Computed values

With r²SCAN, we obtain for a missing As atom near the interface of Al2O3 on In0.5Ga0.5As(001) terminated by cations (within the In0.5Ga0.5As layer, 1.9 Å from its lower (001) face (cation-terminated) adjoining Al2O3 at interface 2, first shell 2 Ga + 2 In) (remark: one site in one model; one charge is only metastable; includes a wider rearrangement of the stack; the defect moves or rebonds away from this site; the same calculation in HSE06 missed its lab check) a (+3/+1) charge transition level above the VBM of In0.5Ga0.5As of -0.13 eV and a (+2/+1) charge transition level above the VBM of In0.5Ga0.5As of -0.42 eV.